First-principles data

Calculations on a Co dopant on a Si site in sinoite (disilicon dinitride oxide) with DD-RSH-CAM yield a distance from the Co atom to its nearest neighbour, N (charge -4) of 2.01 Å and a displacement of the Co atom from the lattice site (charge -4) of 0.43 Å. Calculations on a Co dopant on a Ga site in wurtzite gallium mononitride (P6_3mc, hexagonal) with DD-RSH-CAM yield a distance from the Co atom to its nearest neighbour, N (charge 0) of 1.94 Å, a displacement of the Co atom from the lattice site (charge 0) of 0.02 Å, a distance from the Co atom to its nearest neighbour, N (charge -1) of 2.02 Å and a displacement of the Co atom from the lattice site (charge -1) of 0.00 Å.